Simulation summary

compound & symmetry & case & method & remark & excess energy with respect to bulk at 0 K [eV per atom] & surface excess energy based on nominal area at 0 K [J/m^2] \\
\hline
molybdenum (Mo) & Im-3m & freestanding 3 nm (111) film, 33 ML thick & RPBE on rescaled r2SCAN geometries & not checked against measurements & 0.186 & 2.81 \\